First-principles data

Co2Sn3 (space group R-3c) | DFT-r2SCAN | average spin moment per Co atom including induced moments 0.82 μ_B
RbCuCl4 (space group P21/c) | r²SCAN+rVV10 shifted to the HSE06 gap | n (λ = 589 nm, E at 4° to c) 2.47 | b-axis refractive index at 589 nm 2.72 | n(589 nm) nearly ⊥ bc 3.52
Ruddlesden-Popper Sr3Co2O7 | r²SCAN+U | nearest-neighbour bond length d(Co–O) 1.87 Å | nearest-neighbour bond length d(Sr–O) 2.52 Å
(H3O)Al(H5O2)F5·2H2O (space group Pc) | r²SCAN+rVV10 | ratio of bulk modulus to shear modulus 2.45 | compressional wave velocity 5.33 km s⁻¹ | transverse acoustic velocity 2.74 km s⁻¹ | Debye-averaged speed of sound 3.07 km s⁻¹ | Debye temperature (ΘD) 459 K | minimum lattice thermal conductivity 1.5 W m⁻¹ K⁻¹
TlF (thallium fluoride) (space group Pbcm) | r²SCAN+rVV10 | single-crystal elastic constant C11 32.8 GPa | single-crystal elastic constant C12 13.4 GPa | single-crystal elastic constant C13 13.3 GPa | single-crystal elastic constant C22 27.3 GPa | single-crystal elastic constant C23 25.6 GPa | single-crystal elastic constant C33 48.7 GPa
Dy(SeO3)Cl (space group Pnma) | DFT-r2SCAN (remark: 4f levels left out) | pressure derivative of the band gap -52.0 meV/GPa | computed band-gap deformation potential dE_g/d ln V 1.79 eV | bulk modulus 34.3 GPa
In3AsSe3 (space group Cm) | r²SCAN+rVV10 | electron DOS mass mde 0.10 mₑ | effective DOS Nc (T = 300 K) 8.5e+17 per cm³ | energy separation between the two lowest conduction bands 0.98 eV | effective mass of holes 0.85 mₑ | valence-band density-of-states effective mass 2.7 mₑ | effective density of states at the valence band edge at 300 K 1.1e+20 per cm³
Tl2MnPuCl8 (space group P-1) | r²SCAN+U | number of 6s electrons per thallium atom in filled states 2.0 | Tl 6s-band center vs. VBM (occupied states) -3.19 eV | number of 6p electrons per thallium atom in filled states 0.7 | number of 3d electrons per manganese atom in filled states 5.2 | Mn 3d-band center vs. VBM (occupied states) -2.98 eV | number of 6d electrons per plutonium atom in filled states 2.2
SrVOSe2 (space group C2/m) | DFT-r2SCAN | plasma frequency ωp 1.74 eV | RMS Fermi velocity 2.84 ×10⁵ m/s | ρ0 × λ 52.4 ×10⁻¹⁶ Ω m² | lowest plasma frequency ωp 0.91 eV | maximum Drude plasma frequency 2.27 eV | ρ0λ along the best axis 27.9 ×10⁻¹⁶ Ω m²
Ni2RhGa3 (space group P4/mmm) | DFT-r2SCAN | computed VBM–CBM gap 0.0 eV
LaMgAg2Al2 (space group P-3m1) | DFT-r2SCAN | atomic volume 22 Å3/atom
NiVO3 (space group P-1) | r²SCAN+U shifted to the HSE06 gap | n∞ 2.35 | electronic dielectric constant 5.53 | n at 589 nm 2.47 | optical anisotropy Δn in the long-wavelength limit 0.235 | birefringence at 589 nm 0.266 | E_onset (direct absorption, α = 1/μm) 2.76 eV